Calculated properties

With PBEsol, we obtain for Mn2CoPtNi2Al2 (space group P-4m2) a lattice constant a of 3.847 Å and a lattice constant c of 6.583 Å.